DFT results

With LDA on r2SCAN+rVV10 geometries, we obtain for the (010) 180° DW in polar Pca21-phase HfO2 (with the tetragonal pattern reversed and the polar layers shifted by half a cell, strained across the polar axis by 0% along a and -1.5% along b) (remark: not checked against measurements; the cell's two walls differ) a wall energy of 291.3 mJ/m² and a barrier for the whole wall to move one step (with oxygen staying in its cation tetrahedron) of 578.5 mJ/m².
Calculations on the reaction SiH4* → SiH3* + H* on Si-terminated tetragonal MoSi2(112) precovered with 4.0 N(CH3)2 per nm² (1.24 nm² cell) with optB88-vdW//rev-vdW-DF2 (remark: not checked against measurements; an adsorbed state may be short-lived) yield a reaction energy (each species adsorbed separately) of -0.41 eV.